An O atom (bonded to 3 Ga; 2.82 Å from the defect) at an O vacancy (charge 0; the missing O was bonded to 3 Ga; nearest metals Ga at 1.4 Å, Ga at 1.7 Å, Ga at 2.8 Å, Ga at 3.1 Å and Ga at 3.3 Å) in amorphous ternary oxide containing indium and gallium in a mole ratio of 1 to 5 was studied in HSE06 on r²SCAN geometries (remark: such values missed their lab check; a learned potential made the glass; includes a lasting rearrangement of the glass), where its quadrupole coupling C_Q of ¹⁷O equals 4.97 MHz.

Within r²SCAN on HSE06 geometries, a Hf-for-Al substitution complexed with an interstitial H atom (Hf(Al)–Hᵢ) in θ-alumina [C2/m] (charge +1, spin 1/2, on the Al site with 6 O at a mean 1.93 Å, about Cs symmetry, nucleus: O with 4 Al at 1.79 to 2.00 Å, 2.48 Å from the atom with the most spin, mean of 2 alike) (remark: this charge is never the stable one) is found to have a quadrupole coupling eQVzz/h of ¹⁷O of -0.84 MHz and a net spin on the atom (in its Voronoi cell) of 0.010 electrons.

Within RPBE on r²SCAN+rVV10 geometries, the short-circuited W(110)/Pca2_1-HfO₂(001)/W(110) heterostructure (8 cation planes thick, bcc W strained to fit the film, abrupt single-domain model, polarization counted from cubic fluorite, with 1/2 O added for each outermost cation at its top interface, polarized toward the top interface) (remark: the same calculation in HSE06 missed its lab check) is found to have an electron barrier (interface that the polarization points away from) of 1.69 eV, an electron barrier (interface that the polarization points toward) of 1.99 eV, a hole barrier (interface that the polarization points away from) of 2.88 eV and a hole barrier (interface that the polarization points toward) of 2.58 eV.

S on Si's site in diamond cubic Si [Fd-3m] (charge +1, spin 1/2, about Td symmetry, nucleus: Si with 4 Si at 2.35 to 2.36 Å, 4.5 Å from the atom with the most spin, mean of 6 alike) was studied in HSE, where its net spin on the atom (in its Voronoi cell) equals 0.000 electrons.

Intact adsorbed AsH3 on pristine (001) facet of m-HfO₂ (areal coverage of 0.95 per square nanometer) was studied in r²SCAN on r²SCAN+rVV10 geometries (remark: the surface is metastable, as it has a lower form), where its shift of the vacuum level by the adsorbate (relative to the adsorbate-free surface) equals -0.62 eV.

Within PBEsol on r²SCAN geometries, an additional Sb atom dissolved in a-SiC:H (42% H) (q = +1 e, Fermi level in mid-gap, arithmetic mean over the global-minimum sites of the cells) (remark: not checked against measurements; the glass is a bond-switching model; the glass settled further in some cells) is found to have a solution energy (against bulk Sb) of 2.42 eV and a solution energy (against a free Sb atom) of -0.68 eV.

A Mg-for-Ge substitution (Mg(Ge)) in alpha-quartz germanium dioxide (charge +2, spin 2, about C1 symmetry, nucleus: Ge with 4 O at 1.74 to 1.80 Å, 1.8 Å from the atom with the most spin) was studied in PBEsol on HSE06 geometries (remark: a lower, rearranged state exists; the ground state is unsure; another electronic state than HSE06's), where its quadrupole coupling eQVzz/h of ⁷³Ge equals -14.1 MHz and its net spin on the atom (in its Voronoi cell) equals -0.010 electrons.

the proton-transfer transition state of the gas-phase ligand exchange TaBr₅ + (CH₃)₃CNH₂ → Ta((CH₃)₃CNH)Br₄ + HBr (singlet PES) was studied in ωB97X-D3(BJ), where its Ta-Br distance (breaking bond) equals 2.96 Å, its Ta-Br Mayer bond order (breaking bond) equals 0.42, its H-N distance (breaking bond) equals 1.70 Å, its H-N Mayer bond order (breaking bond) equals 0.12, its Ta-N distance (forming bond) equals 2.03 Å and its Ta-N Mayer bond order (forming bond) equals 1.03.